formula & functional & result \\
\hline
Zr substituting for one Rh atom at a depth of 2.2 Å in Rh(111) & rev-vdW-DF2 & Zr z-coordinate relative to the top atoms of the clean slab (positive towards vacuum) -2.05 Å; Zr displacement from the ideal lattice site 0.10 Å; minimum Zr–Rh interatomic distance 2.67 Å; Bader effective charge of Zr 1.60 e; maximum host-atom displacement 0.11 Å \\
Zr_Ni defect 2.1 Å beneath the Al/Ni-terminated (110) surface of NiAl & rev-vdW-DF2 & Zr z-coordinate relative to the top atoms of the clean slab (positive towards vacuum) -1.66 Å; Zr displacement from the ideal lattice site 0.48 Å; minimum Zr–Ni interatomic distance 2.53 Å; minimum Zr–Al interatomic distance 2.70 Å; Bader effective charge of Zr 0.89 e; maximum host-atom displacement 0.63 Å \\
one Zr atom filling a single Al vacancy 4.9 Å beneath the Al/Sc-terminated (111) facet of Al3Sc & rev-vdW-DF2 & Zr z-coordinate relative to the top atoms of the clean slab (positive towards vacuum) -4.82 Å; Zr displacement from the ideal lattice site 0.11 Å; minimum Zr–Al interatomic distance 2.90 Å; minimum Zr–Sc interatomic distance 2.97 Å; Bader effective charge of Zr 0.41 e; maximum host-atom displacement 0.20 Å \\